compound, space group, case, method, remark, result
Sr2CoCuP2, P-6m2, "neutral P-on-Cu antisite, 24-atom cell", HSE12s, doubtful, net spin magnetization integrated over the cell 7.639 μ_B
(0 0 1) AuAsTe surface, C2/m, t_film = 13.1 Å, r2SCAN+D3(BJ), -, E_vac − EF 4.62 eV
Ti2WP2, P4/mbm, -, HSE06, -, average volume per atom 13.9 A^3/atom
TaNbSi, -, "(110)-oriented slab, approximately 9 Å in thickness, {112}-oriented in the parent tetragonal frame, zirconium in place of the outermost tantalum", PBEsol, -, D(E) averaged from about 0.2 eV below to about 0.2 eV above EF 0.843 states/eV per atom
Hf2Zr2S3O3, Cm, -, PBEsol, -, average volume per atom 15.5 A^3/atom
Bi3SbS2Te4, Pm, -, HSE06+D3, -, average volume per atom 31.4 A^3/atom
(11-20) BaLaAu4 surface, P6/mmm, t_film = 9.5 Å, r²SCAN, -, mean nearest-neighbour distance 2.957 Å; z_max − z_min of the slab's atomic positions 7.277 Å; minimum distance between any two atoms 2.733 Å
Engel's salt (KMgH9C2O10), -, -, HSE06, -, calculated largest spacing between adjacent energy levels near the Fermi level 7.096 eV; calculated ε(lowest unoccupied) − ε(highest occupied) 7.096 eV